Q: What does rVV10 give for LuIn$_2$GaO$_6$ [P$\bar{6}$m2]?
A: The electron effective mass is 0.19 m_e.

Q: What does DFT (LDA) give for AlB$_3$N$_4$ [P$\bar{4}$m2] (biaxially strained by +3% in the (110) plane)?
A: The electron effective mass is 0.48 m_e.